Simulation summary

GGA-PBEsol gives Ge3 Mo1 Si1 W1 (Amm2) (remark: without LO-TO splitting) a highest-frequency Γ mode without LO–TO splitting of 344 1/cm.
PET-MAD-S 1.6 (machine-learned potential) predicts that S1 Se1 Sn4 Te2 (R-3m) (under 1.5 GPa pressure) (remark: without LO-TO splitting) has a highest-frequency Γ mode without LO–TO splitting of 198 1/cm.
GGA-PBEsol predicts that Ag1 Ti1 Zn2 (Fm-3m) (same cell size and shape as ZrAgZn2) (remark: without LO-TO splitting) has a highest-frequency Γ mode without LO–TO splitting of 205 1/cm.
r²SCAN predicts that silver lanthanum molybdate (LaAgMo2O8) (I-4) (remark: without LO-TO splitting) has a highest-frequency Γ mode without LO–TO splitting of 892 1/cm.